Computed values

cubic calcium fluoride, phosphorus dopant on a calcium site
functional: DD-RSH-CAM
remark: this charge state isn't settled
distance from the P atom to its nearest neighbour, F (charge +3): 1.55 Å
displacement of the P atom from the lattice site (charge +3): 0.61 Å
distance from the P atom to its nearest neighbour, F (charge +1): 1.70 Å
displacement of the P atom from the lattice site (charge +1): 0.58 Å
distance from the P atom to its nearest neighbour, F (charge 0): 1.64 Å
displacement of the P atom from the lattice site (charge 0): 0.37 Å